HSE06 predicts that CoPtAg2Al4 (P4mm) has a magnetization M of 0.1 μB/atom.